Computed values

[HSE] C on Si's site with added H near the interface of SiO2 on the polar faces of 4H-SiC, 3.8 Å into the 4H-SiC from interface 2, the C face, (000-1), of 4H-SiC against SiO2 (remark: one site in one model; the passivant doesn't stay bonded at the defect; this method missed its lab check): isotropic C1̄3 hyperfine coupling of the atom with the most spin at charge state 0 = 104.3 MHz